At the PBEsol level, a neutral H interstitial in RbO4Br (Pnma) (48-atom cell) shows a net spin magnetisation per cell of 1 Bohr magnetons and a highest spin magnetic moment among all atomic sites of 0.227 Bohr magnetons.
At the PBEsol level, intermetallic Ca4Zn3Cu3Al2 (Pm, #6) shows a mean density of states in a window of roughly ±0.4 eV centred on E_F of 0.469 states/eV per atom, a Hill-averaged shear modulus G_H of 35.94 GPa, a Young's modulus (Voigt–Reuss–Hill average) of 90.61 GPa, a maximum zone-centre vibrational frequency of the computational cell of 266.1 1/cm, a Poisson's ratio (Voigt–Reuss–Hill average) of 0.261 and a polycrystalline longitudinal elastic wave velocity v_l of 4.962 km/s.
At the r²SCAN level, Nb substituting for Mo in a sheet of ZnMoF6 (1 in 4) shows a net spin magnetisation per cell of 7 Bohr magnetons and a highest spin magnetic moment among all atomic sites of 1.594 Bohr magnetons.
At the PBEsol level, the neutral point defect Ga_Co in intermetallic BaCo2Ga9 (P6/mmm, #191) (24-atom cell, from the pure elements) shows a formation energy E_f of 3.08 eV.